DFT results

- the reaction Si3H8* → SiH3SiHSiH3* + H* on Si-terminated tetragonal MoSi2(112) precovered with 4.0 N(CH3)2 per nm², 1.24 nm² cell: optB88-vdW//rev-vdW-DF2 (remark: the same calculation in rev-vdW-DF2 missed its lab check on clean surfaces' barriers) activation energy from the adsorbed reactant 1.26 eV, reverse barrier referenced to the products adsorbed separately 1.33 eV, apparent activation energy relative to the gas-phase reactant 0.65 eV, coverage-induced shift of the transition-state energy from its clean-surface value, both relative to the gas phase 0.83 eV
- elementary step AlHCl₂* → AlHCl* + Cl* on the Al/Cu-terminated η2-CuAl(001) surface, with cell axes ordered b < c < a: rev-vdW-DF2 (remark: this method missed its lab check) activation energy from the adsorbed reactant 0.41 eV, apparent activation energy relative to the gas-phase reactant -1.68 eV
- the reaction Si3H8* → SiH3SiH2* + SiH3* on Si-terminated Mo3Si(110) precovered with 3.7 PF3 per nm², 1.35 nm² cell: RPBE//rev-vdW-DF2 (remark: the layer rearranges into a higher form than its reference, and a lower one may exist; the reactant is unbound in this method, so this means little) activation energy from the adsorbed reactant 1.20 eV
- the reaction CH2CHCH* → CHCHCH* + H* on Rh(100): r2SCAN+rVV10//rev-vdW-DF2 (remark: the same calculation in rev-vdW-DF2 missed its lab check) activation energy from the adsorbed reactant 0.26 eV
- surface reaction SiH₂Br(a) → SiHBr(a) + H(a) on the Si termination of HfSi(210) (unit cell axes b < c < a): RPBE//rev-vdW-DF2 activation energy from the adsorbed reactant 0.37 eV
- Ir(CH₂CHCH₂)₃* → Ir(CH₂CHCH₂)₂* + CH₂CHCH₂* on Ir(211) with 2.2 CH₂CHCH₂/nm² preadsorbed, 1.82 nm² surface supercell: RPBE//rev-vdW-DF2 (remark: the reactant is unbound in this method, so this means little; the top lies below the separated reactants or products) activation energy from the adsorbed reactant -0.03 eV
- decomposition of CH₃C(CH₂)N* into CH₂C(CH₂)N* and H* over Ni/Si-terminated NiSi(010) (lattice constants ordered b < a < c): RPBE//rev-vdW-DF2 activation energy from the adsorbed reactant 0.80 eV
- reaction Ru(tmm)(CO)* → Ru(tmm)* + CO* on Al/Ru-terminated RuAl(110), tmm: trimethylenemethane: rev-vdW-DF2 (remark: this method missed its lab check) activation energy from the adsorbed reactant 0.25 eV
- scission of AlH₂(CH₃O)* into AlH₂* and CH₃O* on Al-terminated ZrAl₃ (110) in the D0₂₃ (ZrAl3-type) structure: rev-vdW-DF2 (remark: this method missed its lab check) activation energy from the adsorbed reactant 0.70 eV, apparent activation energy relative to the gas-phase reactant -1.81 eV
- reaction SiHCl3* → SiCl3* + H* on Si-terminated PtSi(011) (axes b < a < c) precovered with 3.8 CH2CHCH2 per nm², 1.58 nm² surface supercell: RPBE//rev-vdW-DF2 (remark: the barrier may be too high, as the path starts above the reactants' lowest state; the reactant is unbound in this method, so this means little) activation energy from the adsorbed reactant 1.33 eV
- the reaction Ti(N(CH3)2)3(Cp)* → Ti(N(CH3)2)3* + (Cp)* on Si-terminated C54-TiSi2(111) precovered with 13.2 H per nm², 1.82 nm² cell: r2SCAN+rVV10//rev-vdW-DF2 (remark: the same calculation in rev-vdW-DF2 missed its lab check on clean surfaces' barriers; the surface itself rearranges; the layer rearranges into a lower form than its reference; counts from the reactant's rearranged layer; the top may be too high, as its layer is in a higher form than the reactant's; the search may have missed a lower arrangement of the layer; may include a further rebuilding of the surface) activation energy from the adsorbed reactant 1.47 eV
- reaction Cu(hfac)(cod)* → Cu(hfac)* + cod* on Al-terminated θ-CuAl2(001) precovered with 15.9 Al per nm², 1.83 nm² cell, cod: 1,5-cyclooctadiene, hfac: hexafluoroacetylacetonate: rev-vdW-DF2 (remark: this method missed its lab check on clean surfaces' barriers; the surface itself rearranges; the saddle has no imaginary mode on a rigid slab) activation energy from the adsorbed reactant 0.56 eV